DFT results

With r²SCAN, we obtain for Ba3 Cr1 N3 [P63/m] a mean phonon frequency of 265 cm-1, a Debye temperature of the mean phonon frequency of 508 K, a widest phonon gap of 427 cm-1, a zero point energy of 49.2 meV/atom and an isochoric specific heat at 298 K of 0.290 J/(g K). With r²SCAN, we obtain for Bi1 O19 Ta7 [P-6c2] a mean phonon frequency (Bi) of 79 cm-1, a mean phonon frequency (Ta) of 179 cm-1 and a mean phonon frequency (O) of 455 cm-1. With r2SCAN+rVV10, we obtain for Au1 Cs1 S1 [Cmcm] a mean phonon frequency (Cs) of 60 cm-1, a mean phonon frequency (Au) of 74 cm-1 and a mean phonon frequency (S) of 245 cm-1. Calculations on Se4 V2 Zr1 [Cm] with r²SCAN yield a mean phonon frequency (Zr) of 163 cm-1, a mean phonon frequency (V) of 189 cm-1 and a mean phonon frequency (Se) of 158 cm-1. With r²SCAN, we obtain for Na3Gd(CO3)3 [Ama2] a mean phonon frequency (Na) of 186 cm-1, a mean phonon frequency (Gd) of 137 cm-1, a mean phonon frequency (C) of 1010 cm-1 and a mean phonon frequency (O) of 499 cm-1. With r2SCAN+U, we obtain for ZnIn2VO6 [P1] a mean phonon frequency (Zn) of 173 cm-1, a mean phonon frequency (In) of 169 cm-1, a mean phonon frequency (V) of 321 cm-1 and a mean phonon frequency (O) of 433 cm-1. Calculations on O1 S3 Zn4 [P-43m] with r²SCAN yield a mean phonon frequency (Zn) of 155 cm-1, a mean phonon frequency (O) of 389 cm-1 and a mean phonon frequency (S) of 282 cm-1. With r²SCAN, we obtain for Cu2 Ga2 Se3 Te1 [C2] a mean phonon frequency (Cu) of 120 cm-1, a mean phonon frequency (Ga) of 169 cm-1, a mean phonon frequency (Te) of 126 cm-1 and a mean phonon frequency (Se) of 160 cm-1. Calculations on langasite-type Sr3Fe3NbSi2O14 with r2SCAN+U yield a mean phonon frequency (Sr) of 128 cm-1, a mean phonon frequency (Fe) of 266 cm-1, a mean phonon frequency (Nb) of 235 cm-1, a mean phonon frequency (Si) of 576 cm-1 and a mean phonon frequency (O) of 447 cm-1. Calculations on HfVBr6 [P-31m] with r2SCAN+U+rVV10 yield a mean phonon frequency (Hf) of 117 cm-1, a mean phonon frequency (V) of 200 cm-1 and a mean phonon frequency (Br) of 118 cm-1. With r²SCAN, we obtain for NbNiGa [F-43m] a mean phonon frequency (Nb) of 194 cm-1, a mean phonon frequency (Ni) of 234 cm-1 and a mean phonon frequency (Ga) of 189 cm-1. With r2SCAN+rVV10, we obtain for Ag2 Cs2 Te4 Zr1 [C222] a mean phonon frequency (Cs) of 53 cm-1, a mean phonon frequency (Ag) of 82 cm-1, a mean phonon frequency (Zr) of 183 cm-1 and a mean phonon frequency (Te) of 99 cm-1. With r2SCAN+rVV10, we obtain for Al1 Ga1 Mn1 Se4 [I-4] a mean phonon frequency (Mn) of 164 cm-1, a mean phonon frequency (Ga) of 176 cm-1, a mean phonon frequency (Al) of 313 cm-1 and a mean phonon frequency (Se) of 148 cm-1. Calculations on B2 Ba1 S6 [Cmce] with r²SCAN yield a mean phonon frequency (Ba) of 67 cm-1, a mean phonon frequency (B) of 608 cm-1 and a mean phonon frequency (S) of 270 cm-1. With r2SCAN+rVV10, we obtain for Bi1 Cr1 Se3 [P21/m] a mean phonon frequency (Bi) of 84 cm-1, a mean phonon frequency (Cr) of 205 cm-1 and a mean phonon frequency (Se) of 139 cm-1. Calculations on Ru2HfSi [Fm-3m] with r²SCAN yield a mean phonon frequency (Ru) of 198 cm-1, a mean phonon frequency (Hf) of 156 cm-1 and a mean phonon frequency (Si) of 265 cm-1.